Calculated properties

Q: What does GGA-PBEsol give for Au2Cs3Br in P4/mmm?
A: The formation energy per atom is -0.74 eV per atom.

Q: What does LDA give for Mg2Cs2PAs in P4mm (remark: doubtful: it includes the strain energy of another functional's geometry)?
A: The formation energy per atom is -0.79 eV per atom.